Computed values

Crystal  Symmetry  Case  Method  Remark  Highest Γ-point phonon frequency [cm^-1]
BiCdMgLi2Sb  Pmm2  +5.4% shear strain between [001] and [100]  DFT-HSE06  without LO-TO splitting  313